Calculated properties

amorphous InGaZnO4 (a-InGaZnO4), O atom (neighbours Ga at 1.85 Å (which has 4 O), Zn at 1.95 Å (5 O), Ga at 2.00 Å (5 O)), defect-free quenched configuration #6, spectral broadening 1 eV, measured ZnO peak used as the energy calibration standard by r2SCAN with a full core hole (remark: not checked against measurements; a learned potential made the glass) => O K-edge absorption cross section at the 1st of 3 peaks 0.91 Mb, maximum cross-section σ_max of O K-edge absorption peak 2 of 3 0.98 Mb, σ_peak (O K-edge XAS, peak 3 of 3) 0.46 Mb